First-principles data

Q: What does r2SCAN+U+rVV10 give for Sr2MnBr6 (P21/c)?
A: The Bader volume averaged over Sr sites is 19.2 Å^3, the Bader volume averaged over Mn sites is 12.0 Å^3 and the Bader volume averaged over Br sites is 35.8 Å^3.

Q: What does DFT (r2SCAN) give for Ag3ZrF8 (Pm-3m)?
A: The Bader volume averaged over Ag sites is 17.0 Å^3, the Bader volume averaged over Zr sites is 9.7 Å^3 and the Bader volume averaged over F sites is 12.6 Å^3.

Q: What does r2SCAN+rVV10 give for C16H12BrNO2 (P-1)?
A: The Bader volume averaged over C sites is 10.1 Å^3, the Bader volume averaged over H sites is 6.4 Å^3, the Bader volume averaged over O sites is 16.3 Å^3, the Bader volume averaged over N sites is 11.6 Å^3 and the Bader volume averaged over Br sites is 31.7 Å^3.

Task: estimate the r2SCAN+U result for MgTi3O6 (R-3).
Answer: Bader volume averaged over Mg sites 4.6 Å^3, Bader volume averaged over Ti sites 7.7 Å^3 and Bader volume averaged over O sites 13.5 Å^3

Q: What does DFT (r2SCAN) give for Fe2Co5Pt5 (C2/m)?
A: The Bader volume averaged over Fe sites is 9.8 Å^3, the Bader volume averaged over Co sites is 10.5 Å^3 and the Bader volume averaged over Pt sites is 17.2 Å^3.

Task: estimate the DFT (r2SCAN) result for TaNb2Ru5 (Pbam).
Answer: Bader volume averaged over Ta sites 12.5 Å^3, Bader volume averaged over Nb sites 12.4 Å^3 and Bader volume averaged over Ru sites 16.9 Å^3

Task: estimate the r2SCAN+U result for FrLiMoO4 (F-43m).
Answer: Bader volume averaged over Fr sites 42.2 Å^3, Bader volume averaged over Li sites 2.9 Å^3, Bader volume averaged over Mo sites 11.5 Å^3 and Bader volume averaged over O sites 19.8 Å^3

Task: estimate the DFT (r2SCAN) result for Mn2Pd9Bi (P4/mmm).
Answer: Bader volume averaged over Mn sites 11.0 Å^3, Bader volume averaged over Pd sites 16.4 Å^3 and Bader volume averaged over Bi sites 18.2 Å^3

Q: What does DFT (r2SCAN) give for CaCo2Ga5 (Immm)?
A: The Bader volume averaged over Ca sites is 14.4 Å^3, the Bader volume averaged over Co sites is 15.5 Å^3 and the Bader volume averaged over Ga sites is 17.3 Å^3.

Q: What does DFT (r2SCAN) give for TaNi15Zn4 (P4/mmm)?
A: The Bader volume averaged over Ta sites is 12.1 Å^3, the Bader volume averaged over Ni sites is 11.3 Å^3 and the Bader volume averaged over Zn sites is 10.5 Å^3.

Task: estimate the DFT (r2SCAN) result for langbeinite-type Rb2Cd2Be3F12.
Answer: Bader volume averaged over Rb sites 26.9 Å^3, Bader volume averaged over Cd sites 14.6 Å^3, Bader volume averaged over Be sites 1.3 Å^3 and Bader volume averaged over F sites 16.0 Å^3

Q: What does DFT (r2SCAN) give for Ca2SnBiN (P4/mmm)?
A: The Bader volume averaged over Ca sites is 14.0 Å^3, the Bader volume averaged over Sn sites is 27.0 Å^3, the Bader volume averaged over Bi sites is 43.5 Å^3 and the Bader volume averaged over N sites is 16.7 Å^3.

Q: What does DFT (r2SCAN) give for Zr8Co2RhCu (C222)?
A: The Bader volume averaged over Zr sites is 18.4 Å^3, the Bader volume averaged over Co sites is 19.3 Å^3, the Bader volume averaged over Rh sites is 22.9 Å^3 and the Bader volume averaged over Cu sites is 19.2 Å^3.

Q: What does r2SCAN+rVV10 give for PaSeSBr (P3m1)?
A: The Bader volume averaged over Pa sites is 19.6 Å^3, the Bader volume averaged over Se sites is 34.0 Å^3, the Bader volume averaged over S sites is 24.3 Å^3 and the Bader volume averaged over Br sites is 38.1 Å^3.

Task: estimate the DFT (r2SCAN) result for AcSi3N5 (P212121).
Answer: Bader volume averaged over Ac sites 21.9 Å^3, Bader volume averaged over Si sites 3.2 Å^3 and Bader volume averaged over N sites 15.8 Å^3

Q: What does DFT (r2SCAN) give for Ca4AgIn (P21/m)?
A: The Bader volume averaged over Ca sites is 18.3 Å^3, the Bader volume averaged over Ag sites is 52.4 Å^3 and the Bader volume averaged over In sites is 63.3 Å^3.

Task: estimate the DFT (r2SCAN) result for SrPd2Ga2 (P4/nmm).
Answer: Bader volume averaged over Sr sites 18.4 Å^3, Bader volume averaged over Pd sites 23.4 Å^3 and Bader volume averaged over Ga sites 17.3 Å^3

Q: What does DFT (r2SCAN) give for MgAu8In2 (Immm)?
A: The Bader volume averaged over Mg sites is 5.5 Å^3, the Bader volume averaged over Au sites is 20.8 Å^3 and the Bader volume averaged over In sites is 17.9 Å^3.

Task: estimate the DFT (r2SCAN) result for Ra2Lu(BO3)2Cl (P21/m).
Answer: Bader volume averaged over Ra sites 28.2 Å^3, Bader volume averaged over Lu sites 11.8 Å^3, Bader volume averaged over B sites 1.7 Å^3, Bader volume averaged over O sites 15.4 Å^3 and Bader volume averaged over Cl sites 32.9 Å^3

Q: What does r2SCAN+rVV10 give for C17H11Cl2N3Zn (P-1)?
A: The Bader volume averaged over Zn sites is 12.0 Å^3, the Bader volume averaged over C sites is 10.0 Å^3, the Bader volume averaged over N sites is 13.9 Å^3, the Bader volume averaged over H sites is 6.5 Å^3 and the Bader volume averaged over Cl sites is 34.3 Å^3.

Q: What does DFT (r2SCAN) give for Y12Co5Bi (Immm)?
A: The Bader volume averaged over Y sites is 20.7 Å^3, the Bader volume averaged over Co sites is 28.6 Å^3 and the Bader volume averaged over Bi sites is 47.7 Å^3.

Q: What does DFT (r2SCAN) give for Ta5Al3C (P63/mcm)?
A: The Bader volume averaged over Ta sites is 17.1 Å^3, the Bader volume averaged over Al sites is 14.1 Å^3 and the Bader volume averaged over C sites is 11.1 Å^3.

Task: estimate the DFT (r2SCAN) result for Fe4CoGe2 (R-3m).
Answer: Bader volume averaged over Fe sites 11.1 Å^3, Bader volume averaged over Co sites 11.7 Å^3 and Bader volume averaged over Ge sites 14.5 Å^3

Q: What does DFT (r2SCAN) give for ScOF (P21/c)?
A: The Bader volume averaged over Sc sites is 8.6 Å^3, the Bader volume averaged over O sites is 14.5 Å^3 and the Bader volume averaged over F sites is 13.8 Å^3.